First-principles data

Compound, Symmetry, System, Functional, Result
FePdNi4(1 0 0) surface, C2/m, 7.5 Å thick film, r2SCAN, net spin moment 1.07 μB per atom
Cu3SbS4, P-43m, -, vdW-DF2, N(E) within ~0.4 eV of EF 0.338 states/eV per atom